crystal; case; functional; remark; result
gaseous W(NH2)3⁺; triplet, cation of: triamidotungsten; r2SCAN-D4//ωB97X-D3(BJ); a ground state's spin is unsure; singlet–triplet splitting ΔE_ST (singlet minus triplet, no ZPE) 0.26 eV
gaseous RuH2F⁻; triplet, anion of: fluorodihydridoruthenium; PBE0-D3(BJ)//ωB97X-D3(BJ); the singlet is spin-contaminated, so the true gap is probably about twice this; singlet–triplet splitting ΔE_ST (singlet minus triplet, no ZPE) 0.41 eV
gaseous WH5⁺; triplet, rearranged, cation of: tungsten pentahydride; r2SCAN-D4//ωB97X-D3(BJ); -; singlet–triplet splitting ΔE_ST (singlet minus triplet, no ZPE) 0.24 eV
gaseous TaBr; name: tantalum monobromide; PBE0-D3(BJ)//ωB97X-D3(BJ); "the singlet is spin-contaminated, so the true gap is probably about twice this; a ground state's spin is unsure"; singlet–triplet splitting ΔE_ST (singlet minus triplet, no ZPE) 0.20 eV
gaseous CrO2(OH)⁻; triplet, anion of: hydroxodioxochromium; ωB97M-V//ωB97X-D3(BJ); the singlet is spin-contaminated, so the true gap may differ much; singlet–triplet splitting ΔE_ST (singlet minus triplet, no ZPE) 0.22 eV
gaseous Zr(OiPr)⁻; triplet, anion of: isopropoxozirconium; ωB97M-V//ωB97X-D3(BJ); the singlet is spin-contaminated, so the true gap is probably about twice this; singlet–triplet splitting ΔE_ST (singlet minus triplet, no ZPE) 0.31 eV
gaseous WClBr4⁻; triplet, anion of: tetrabromochlorotungsten; ωB97M-V//ωB97X-D3(BJ); the singlet is spin-contaminated, so the true gap is probably about twice this; singlet–triplet splitting ΔE_ST (singlet minus triplet, no ZPE) 0.34 eV
gaseous ZrCp(NMe2); name: (cyclopentadienyl)(dimethylamido)zirconium; r2SCAN-D4//ωB97X-D3(BJ); the singlet is spin-contaminated, so the true gap is probably about twice this; singlet–triplet splitting ΔE_ST (singlet minus triplet, no ZPE) 0.14 eV
gaseous Ir(CO)⁺; triplet, cation of: carbonyliridium; r2SCAN-D4//ωB97X-D3(BJ); the singlet is spin-contaminated, so the true gap is probably about twice this; singlet–triplet splitting ΔE_ST (singlet minus triplet, no ZPE) 0.22 eV
gaseous IrO⁻; triplet, anion of: iridium monoxide; ωB97M-V//ωB97X-D3(BJ); the singlet is spin-contaminated, so the true gap is probably about twice this; singlet–triplet splitting ΔE_ST (singlet minus triplet, no ZPE) 0.31 eV
gaseous NbF2⁺; triplet, cation of: niobium difluoride; r2SCAN-D4//ωB97X-D3(BJ); the singlet is spin-contaminated, so the true gap is probably about twice this; singlet–triplet splitting ΔE_ST (singlet minus triplet, no ZPE) 0.09 eV
gaseous Ni(MeCp)H; name: hydrido(methylcyclopentadienyl)nickel; r2SCAN-D4//ωB97X-D3(BJ); the singlet is spin-contaminated, so the true gap is probably about twice this; singlet–triplet splitting ΔE_ST (singlet minus triplet, no ZPE) 0.31 eV
gaseous Nb(O)H; name: hydridooxoniobium; ωB97M-V//ωB97X-D3(BJ); the singlet is spin-contaminated, so the true gap is probably about twice this; singlet–triplet splitting ΔE_ST (singlet minus triplet, no ZPE) 0.30 eV
gaseous NiHI; name: hydridoiodonickel; B2GP-PLYP-D3(BJ)//ωB97X-D3(BJ); the singlet is spin-contaminated, so the true gap may differ much; singlet–triplet splitting ΔE_ST (singlet minus triplet, no ZPE) 0.66 eV
gaseous IrCp(CNMe); name: (cyclopentadienyl)(methyl isocyanide)iridium; PBE0-D3(BJ)//ωB97X-D3(BJ); a ground state's spin is unsure; singlet–triplet splitting ΔE_ST (singlet minus triplet, no ZPE) 0.07 eV
gaseous MoMeCl2⁺; triplet, cation of: dichloro(methyl)molybdenum; B2GP-PLYP-D3(BJ)//ωB97X-D3(BJ); the singlet is spin-contaminated, so the true gap is probably about twice this; singlet–triplet splitting ΔE_ST (singlet minus triplet, no ZPE) 0.33 eV
gaseous TiCpH; name: (cyclopentadienyl)hydridotitanium; r2SCAN-D4//ωB97X-D3(BJ); the singlet is spin-contaminated, so the true gap is probably about twice this; singlet–triplet splitting ΔE_ST (singlet minus triplet, no ZPE) 0.36 eV
gaseous IrCl2Br; name: bromodichloroiridium; r2SCAN-D4//ωB97X-D3(BJ); -; "singlet–triplet splitting ΔE_ST (singlet minus triplet, no ZPE) 0.37 eV; E_el(quintet) − E_el(triplet) 0.38 eV"
gaseous MoOF⁻; triplet, anion of: fluorooxomolybdenum; ωB97M-V//ωB97X-D3(BJ); the singlet is spin-contaminated, so the true gap is probably about twice this; singlet–triplet splitting ΔE_ST (singlet minus triplet, no ZPE) 0.39 eV
gaseous SbOF2⁺; triplet, cation of: difluorooxoantimony; r2SCAN-D4//ωB97X-D3(BJ); a ground state's spin is unsure; singlet–triplet splitting ΔE_ST (singlet minus triplet, no ZPE) -0.13 eV
gaseous Rh(NH2); name: amidorhodium; r2SCAN-D4//ωB97X-D3(BJ); the singlet is spin-contaminated, so the true gap is probably about twice this; singlet–triplet splitting ΔE_ST (singlet minus triplet, no ZPE) 0.23 eV
gaseous V(NH2)2⁺; triplet, cation of: diamidovanadium; B2GP-PLYP-D3(BJ)//ωB97X-D3(BJ); the singlet is spin-contaminated, so the true gap is probably about twice this; singlet–triplet splitting ΔE_ST (singlet minus triplet, no ZPE) 0.52 eV
gaseous W(OH)2; name: dihydroxotungsten; r2SCAN-D4//ωB97X-D3(BJ); "the singlet is spin-contaminated, so the true gap is probably about twice this; a ground state's spin is unsure"; singlet–triplet splitting ΔE_ST (singlet minus triplet, no ZPE) -0.12 eV
gaseous NbCl2⁺; triplet, cation of: niobium dichloride; PBE0-D3(BJ)//ωB97X-D3(BJ); the singlet is spin-contaminated, so the true gap is probably about twice this; singlet–triplet splitting ΔE_ST (singlet minus triplet, no ZPE) 0.33 eV